Calculated properties

Cs2ThI4Br2 (space group C2/m) by r²SCAN => E<sub>form</sub> -2.0 eV per atom